Computed values

Formula; System; Method; Remark; ΔG at 25 °C from the lower to the upper of the two points defining the ωB97M-V barrier [kJ/mol]
OH⁻ attack on an InCl2(H2O)-OIn(OH)2(H2O) cluster representing In2O3 with In–O bond rupture in aqueous medium; 3 extra explicit H2O, [etchant] = 1 M, hydrolysis pathway; B3LYP-D4/C-PCM; "this method missed its lab check; the metal has fewer neighbors than in many solids, so may react far more easily than its film; the metal may hold too few waters; ωB97M-V's barriers on metals are below measured ones; forms with a further bridge, which can be much lower, were left out"; 26.7